At the r2SCAN+rVV10 level, ordered NaSn$_{0.5}$Ge$_{0.5}$I$_{1.5}$Br$_{1.5}$ (R3) shows a ρ of 4.19 g/cm^3, an energy above the convex hull of competing phases of 68 meV per atom and an energy of cohesion of 2.81 eV/atom.
At the r2SCAN level, InNb$_{6}$S$_{8}$ (P$\bar{3}$) shows a ΔH$_{f}$ of -1.23 eV/atom.
At the r2SCAN+rVV10 level, the (20-1) surface of Ta2PdSe6 (C2/m) shows a surface energy of 0.19 J/m².
According to r2SCAN, Y$_{2}$InB$_{2}$ (P$\bar{6}$m2) (remark: the magnetic order is undecided) has a maximum atomic magnetic moment μ$_{max}$ of 0.07 μB, a net magnetization of 0.06 T, a Fermi-level spin polarization magnitude of 5 % and an energy advantage of parallel spin alignment over the best alternative arrangement of 3 meV per magnetic atom.